DFT results

Zr3NiC (zirconium nickel carbide) (space group #63), (011) surface plane, ISPIN = 1 by r²SCAN -> E_vac − EF 3.66 eV
Tc-Al compound Tc2Al (space group #139), wavelength: 350, thickness: 10 by PBEsol, from the optical spectrum -> free-carrier plasma energy 4.93 eV
Na4IrO4 (space group I4/m) by r²SCAN -> ΔEf -1.44 eV/atom
Ni3Sn-type Ti3In by r²SCAN -> intermediate principal plasma energy normalized to the largest 0.67, solar absorptance αs (flat surface) 42 %, luminous transmittance in daylight (10 nm film) 24 %, plasmonic figure of merit −ε′/ε″ at 633 nm 0.01, optical reflectance for 633 nm light 54 %, difference in reflectivity between polarization directions at a wavelength of 633 nm 2 points
NaBC (space group #194) by r²SCAN -> ρ 2.66 g cm⁻³, energy relative to competing phases 34 meV per atom
CuCrO2 (space group R-3m), temperature: 300, mass of: O, mass: 27.0 by Boltzmann equation in r2SCAN+U, with O's mass set to 27 -> average phonon linewidth-to-frequency ratio at 300 K from the r2SCAN+U Boltzmann transport equation with the mass of one element modified 0.90 %, relative coherence contribution to the lattice thermal conductivity at 300 K (BTE, r2SCAN+U, mass of one element modified) 0.23 %, τ_4ph⁻¹/τ_tot⁻¹ of heat-carrying modes (300 K, BTE, r²SCAN+U, modified mass for one element) 14.3 %, phonon mean free path at 50% cumulative lattice thermal conductivity at 300 K (BTE, r2SCAN+U, one element's mass changed) 57.7 nm
Mn2V3O8 (manganese vanadium oxide) (space group #29) by r2SCAN+U+rVV10 -> G-modulus 46 GPa, Young's modulus 126 GPa
WAlSi (tungsten aluminum silicide) (space group #43) by r²SCAN -> ρ 9.33 g cm⁻³, energy relative to competing phases 21 meV per atom, energy of cohesion 5.64 eV/atom, electronic DOS g(EF) 0.42 per eV per atom
Ta-Co-Ga compound TaCo4Ga3 (space group #139) by r²SCAN -> volume per atom 12.3 Å³/atom
orthorhombic lanthanum gallate (space group #62) by r2SCAN+rVV10 -> ρ 7.25 g cm⁻³, energy of cohesion 6.18 eV/atom [lab value: density 7.208 g/cm³ (perovskite, from unit-cell volume)]
ZnMnFe4O8 (zinc manganese iron oxide) (space group #216) by r2SCAN+U with the gap of HSE06, with independent particles -> film extinction coefficient at 248 nm 0.82, film RI at 248 nm 2.13
Mg2HgTe3 (magnesium mercury telluride) (space group #9) by QSGW -> QSGW direct band gap 2.84 eV
BiGa2Se4 (bismuth gallium selenide) (space group #126) by strained cells' levels (r2SCAN, without spin-orbit coupling) -> electron DP constant 1.3 eV
MgCd2Se3 (space group Imm2) by HISS -> computed HISS band gap 2.56 eV, computed excess of the smallest direct bandgap over the fundamental bandgap at the HISS level 0.00 eV
KGdS4 (potassium gadolinium sulfide) (space group #125), temperature: 300 by Boltzmann equation in the hybrid HSE06 (remark: without scattering by spins) -> direction-averaged lattice thermal conductivity κ_lat at 300 K from the HSE06 phonon BTE 3.29 W/m-K, lattice contribution to the thermal conductivity at 300 K, minimized over direction (Boltzmann equation, HSE06 hybrid functional) 1.51 W/m-K, max-to-min anisotropy ratio of the phonon thermal conductivity at 300 K from HSE06 BTE calculations 2.77
half-Heusler TaRhSn by r²SCAN -> lattice contribution to the thermal conductivity at 300 K, maximized over direction (Boltzmann equation, r2SCAN functional) 19.16 W/m-K
Ba3Nb2S7 (barium niobium sulfide) (space group #139) by r²SCAN -> volume per atom 24.9 Å³/atom
10H-zinc sulfide (space group #186) by HSE -> computed electronic band gap 3.29 eV [lab value: ZnS (phase not stated): band gap 3.6 eV (bulk)]
Fe-Ni compound Fe3Ni2 (space group #123), (105) surface plane by r²SCAN -> E_vac − EF 4.88 eV
Tl4As2O7 (space group #15) by r2SCAN+rVV10 with the gap of HSE06, with independent particles -> film extinction coefficient at 633 nm 0.00, film RI at 633 nm 2.24
Fe-Co compound Fe3Co7 (space group #12) by r2SCAN, with independent particles -> film extinction coefficient at 248 nm 2.42, film RI at 248 nm 0.95
ordered LiMg0.25Hg0.75 (space group #71), (013) surface plane by r²SCAN -> surface energy σ 0.64 J/m2
Hf2CuSi2 (hafnium copper silicide) (space group #12) by r²SCAN -> width of the spectral range with hyperbolic behavior 0.00 eV, CIELAB chroma 3, lightness L* 75, colour coordinate a* -1, CIE b* 3, smallest eigenvalue of the plasma frequency tensor 3.22 eV
Sr-Sn compound Sr5Sn3 (space group #140) by r²SCAN -> ρ 4.33 g cm⁻³, energy relative to competing phases 4 meV per atom, energy of cohesion 3.10 eV/atom, electronic DOS g(EF) 0.17 per eV per atom